DFT results

We ran r²SCAN+rVV10//rev-vdW-DF2 on Ir(CH2CHCH2)2* + H* → Ir(CH2CHCH2)* + CH3CHCH2* on Ir(100) (remark: this method puts whole depositions too far uphill) and found that its reaction energy (each species adsorbed separately) is 0.41 eV.

We ran RPBE//rev-vdW-DF2 on CH2* + O* → CH* + OH* on Rh(100) (remark: not checked against measurements) and found that its reaction energy (each species adsorbed separately) is -0.91 eV.

When the elementary step N2O* → N2* + O* on CH2CHCHCH2-covered Mo(110) with 1.8 preadsorbed CH2CHCHCH2 per nm² (1.12 nm² cell) is calculated with r²SCAN+rVV10//rev-vdW-DF2 (remark: not checked against measurements; the layer rearranges into a higher form than its reference, and a lower one may exist; an adsorbed state may be short-lived; it may split as it lands; the layer has a lower arrangement that the search missed), the reaction energy (each species adsorbed separately) is -3.68 eV.